Crystal  System  Functional  Remark  Result
amorphous HfO2 with 6.7 OH per nm²  reaction [C2H5O]* + Hf(MeCp)2Me(OMe) → Me* + [C2H5O]Hf(MeCp)2(OMe) (Hf(MeCp)2Me(OMe) = methoxo(methyl)bis(methylcyclopentadienyl)hafnium) at a full inhibitor layer of ethanol (bound by EtOH + OH* → C2H5O* + H2O; 5.9 per nm²), less one molecule per cell,, 1.19 nm² cell, gas at 10 Pa  transition-state theory on r2SCAN+rVV10  not checked against measurements; from a constrained structure, not a true saddle; one patch of a glass that a learned potential made; with estimated vibrations  log10 A (s⁻¹), reaction from the adsorbed state, 250 °C 10.8; lg(k/s⁻¹) for the reaction starting from the adsorbed state, 250 °C -16.0
O-terminated TiN(111) with 1 ML O on the sites of the next N layer and H on 1/3 of the O atoms  reaction Ru(C6H6)(chd) → Ru(C6H6)* + chd (Ru(C6H6)(chd) = (benzene)(1,3-cyclohexadiene)ruthenium), A = 0.93 nm² per cell  r2SCAN+rVV10  not checked against measurements; a structure isn't fully relaxed  energy of the adsorbed products relative to the separated reactants 0.90 eV; product desorption energy 0.54 eV
bare W(110)  MoOCl4 adsorbed on a full inhibitor layer of aniline (bound by aniline → C6H6N* + ½ H2; 2.7 per nm²), 1.48 nm² cell  transition-state theory on optB88-vdW//r2SCAN+rVV10  not checked against measurements; the inhibitors move aside, over an unknown barrier; with estimated vibrations  Arrhenius activation energy of molecular desorption at 400 °C 2.90 eV; lg(k_des/s⁻¹), molecular desorption, T = 250 °C -10.0; lg(k_des/s⁻¹), molecular desorption, T = 400 °C -3.7; lg(k_des/s⁻¹), molecular desorption, T = 550 °C 0.2
amorphous SiO2 surface with an OH density of 4.1 nm⁻²  TiBr4 adsorbed on a full inhibitor layer of (dimethylamino)trimethylsilane (bound by SiMe3(NMe2) + H* → SiC3H9* + C2H7N; 2.8 per nm²), less one molecule per cell,, A = 1.45 nm² per cell  optB88-vdW//r2SCAN+rVV10  not checked against measurements; one patch of a glass that a learned potential made; the slab has a lower form  molecular adsorption energy, E(surface + molecule) − E(surface) − E(molecule) -0.70 eV